ωB97M-V/SMD//B3LYP-D4 run on intermediate in the aqueous cleavage of the In-O bond of In(OH)F(H2O)-OIn(OH)2(H2O) (a cluster model of In2O3) by H2O2 (keeping its O-O bond), 3 further explicit waters, etchant at 1 mol/L, a path on which the metal first binds the new group; at this point: with the bond whole and a new group other than water on the metal finished: Wiberg bond index (WBI) for the In-O bond to the departing group = 0.35, IAO-derived charge of the indium center = 1.58 e, IAO atomic charge on the departing O atom = -0.90 e